Crystal & Symmetry & Case & Theory & Remark & Result \\
\hline
zinc indium gallium oxide ZnInGaO$_4$ & R3m, No. 160 & scandium on the gallium site (ScGa), ordered structure, neutral defects, concentration 1 × 10²⁰ cm⁻³, directionally averaged & HSE06 (partly with r²SCAN force constants) + T-matrix and Boltzmann transport & the same calculation in r2SCAN missed its lab check; the real, disordered material conducts heat much less well & lattice thermal conductivity at 200 K 43.3 W/(m K); lattice thermal conductivity at 400 K 17.5 W/(m K); lattice thermal conductivity at 600 K 10.9 W/(m K) \\
Cu-Al compound CuAl$_2$ & I4/mcm, No. 140 & (310) face, outer planes as cut: Cu2/Al/Al/Al at depths of 0.0/0.3/0.4/1.6 Å, axes: 6.0 × 6.0 × 4.9 Å & RPBE//rev-vdW-DF2 & not checked against measurements & work function 4.05 eV \\
gas-phase dissociative ionization e⁻ + Htriaz → CH3CHNNNHCH(CH3)2 + CH3⁺ + 2 e⁻ & - & parent molecule: 1,3-diisopropyltriazene & B2GP-PLYP-D3(BJ)//ωB97X-D3(BJ) & this method's mean absolute error is over its lab check's limit & thermochemical threshold energy at 0 K 12.74 eV \\
methylated amorphous SiO2 (a model of SiOCH), with 2.8 Si-CH3 and 1.4 OH per nm² & - & chlorotrimethylsilane adsorbed, 1.45 nm² cell, gas at 10 Pa & transition-state theory on rev-vdW-DF2//r²SCAN+rVV10 & not checked against measurements; one patch of a glass that a learned potential made; the slab may have a lower form & log10 of the equilibrium fractional coverage by the intact molecule, ignoring reactions (250 °C) -7.5 \\
product-side complex along the gas-phase abstraction path from MoO$_2$Br$_2$ + CH$_3$ to MoO$_2$Br + CH$_3$Br & - & doublet spin state & PBE0-D3(BJ)//ωB97X-D3(BJ) & not checked against measurements & enthalpy at 298 K relative to the separated reactants -14.8 kJ/mol \\
Mg substituting for Ru at the Σ3 (112)[1-10] symmetric tilt grain boundary in CsCl-type RuAl & - & 2.29 solute atoms per nm² & r²SCAN + Landauer transport & this method missed its lab check on pure metals' clean boundaries; the solute changed the boundary's structure; may not be converged & specific resistance added to the clean boundary's 0.527 fΩ m²; specific resistance 1.18 fΩ m²; mean electron reflection probability 61.8 %; Landauer conductance per area 0.5227 ×10¹⁵ S/m² \\
ZB GaAs & - & cobalt interstitial (Co$_{\mathrm{i}}$) & r²SCAN & a lower state may be missing & unpaired electrons (charge +1) 2; local moment on the Co atom (charge +1, in its PAW sphere) 1.82 μB \\
H-covered Ge(001)-2×1 & - & reaction H* + H* → H2(g) (recombinative desorption; both atoms leave one Ge atom) with both atoms from the first of two neighbouring top atoms that aren't dimerised (GeH-H and GeH-H), 2.56 nm² cell & transition-state theory on r²SCAN+rVV10 & this method missed its lab check on barriers & log10 of the rate constant of crossing the barrier in s⁻¹ (300 °C) -0.3; log10 of the rate constant of crossing the barrier in s⁻¹ (400 °C) 1.7; log10 of the rate constant of crossing the barrier in s⁻¹ (500 °C) 3.3 \\
aqueous-phase reaction [Cu(H$_2$O)$_6$]²⁺ + C$_4$H$_{13}$N$_3$ → [Cu(C$_4$H$_{13}$N$_3$)(H$_2$O)$_2$]²⁺ + 4 H$_2$O & - & ligand, in any protonation state: diethylenetriamine & PBE0-D3(BJ)/SMD//B3LYP-D4 with 12 explicit outer waters & the same calculation in ωB97M-V/SMD missed its lab check; the method's mean absolute error on like measurements is 2.2 log units & log10 of the binding constant at 25 °C 24.6 \\
2H-MoSe2 (P63/mmc) with Br on 1.56% of the Se sites (5.0×10²⁰ cm⁻³) & - & bulk layered crystal, periodic array of neutral dopants, at the undoped r2SCAN+rVV10 lattice & r²SCAN+rVV10 & not checked against measurements; rough, as the carriers share unlike valleys & mean linear lattice strain if the cell were freed -0.030 %; lattice strain along c if the cell were freed -0.063 %; lattice strain perpendicular to c if the cell were freed -0.014 %; linear lattice strain per dopant density -0.59 Å³; calculated change in the band gap from the dopants' lattice strain alone -0.003 eV \\
clean Ru(0001) & - & reaction CHO2* + H2 → HCOOH + H* at a full inhibitor layer of HCOOH (bound by HCOOH → CHO2* + ½ H2; 7.6 per nm²), at a gas pressure of 10 Pa, in a 1.57 nm² simulation cell & transition-state theory on rev-vdW-DF2//r²SCAN+rVV10 & r2SCAN+rVV10 missed its lab check on layers' densities and losses & log10 of the net rate per site in s⁻¹, ignoring competing reactions (150 °C) -5.6; log10 of the net rate per site in s⁻¹, ignoring competing reactions (250 °C) -4.1; log10 of the net rate per site in s⁻¹, ignoring competing reactions (350 °C) -3.0; log10 of the net rate per site in s⁻¹, ignoring competing reactions (450 °C) -2.3 \\
amorphous Si3N4 with 4.3 NH2 and 4.3 NH per nm² & - & reaction [C2F3O2]* + HfCl4 → Cl* + [C2F3O2]HfCl3 at a full inhibitor layer of CF3COOH (bound by CF3COOH + NH2* → C2O2F3* + NH3; 3.4 per nm²), less one molecule per cell,, 1.16 nm² cell, gas at 10 Pa & transition-state theory on optB88-vdW//r²SCAN+rVV10 & not checked against measurements; its edge-sharing tetrahedra may be unusually reactive; one patch of a glass that a learned potential made; the slab has a lower form; with estimated vibrations & log10 of the rate constant of the reaction from the adsorbed state in s⁻¹ (250 °C) -5.3 \\
the gas-phase reaction ZnMe(iBu) → ZnMe + iBu & - & - & a collision-limit estimate on r²SCAN-D4//PBE0-D3(BJ) & not checked against measurements & log10 of an upper bound on the high-pressure rate constant in s⁻¹ (200 °C) -10.9; log10 of an upper bound on the high-pressure rate constant in s⁻¹ (300 °C) -5.7; log10 of an upper bound on the high-pressure rate constant in s⁻¹ (400 °C) -2.0 \\
gas-phase dissociative ionization e⁻ + SiCpF2 → SiF2 + Cp⁺ + 2 e⁻ & - & - & B2GP-PLYP-D3(BJ)//ωB97X-D3(BJ) & not checked against measurements & thermochemical threshold energy at 0 K 9.28 eV \\
Σ13 (510)[001] symmetric tilt grain boundary in fluorite CoSi2 & - & - & LDA + Landauer transport & the same calculation in r2SCAN missed its lab check on pure metals' clean boundaries; its magnetic state is unsure & specific resistance of one spin channel alone (spin up) 2.89 fΩ m²; specific resistance of one spin channel alone (spin down) 2.89 fΩ m² \\
electron-impact ion-pair formation from gas-phase POI giving PO⁺ and I⁻ & - & - & r²SCAN-D4//ωB97X-D3(BJ) & not checked against measurements & thermochemical threshold energy at 0 K 8.08 eV \\